Simulation summary

Compound	Symmetry	Functional	Result
Ti<sub>5</sub>NbIr<sub>6</sub>	Immm	hybrid DFT (HSE06)	D(E) averaged from about 0.4 eV below to about 0.4 eV above E<sub>F</sub> 0.416 states/eV per atom
RuAl<sub>4</sub>Ni<sub>5</sub>	P3m1	HISS	D(E) averaged from about 0.2 eV below to about 0.2 eV above E<sub>F</sub> 0.291 states/eV per atom; spin polarization near the Fermi level -15.11 %; maximum local spin moment 1.209 Bohr magnetons